First-principles data

crystal	system	method	remark	adsorption energy for molecular (undissociated) adsorption, negative if favorable [eV]
amorphous InGaZnO4 with 6.9 OH per nm²	MoO2Cl2 adsorbed on a full inhibitor layer of aniline (bound by aniline + OH* → C6H6N* + H2O; 4.3 per nm²), 1.16 nm² cell	r²SCAN+rVV10	not checked against measurements; one patch of a glass that a learned potential made; the slab has a lower form	-0.63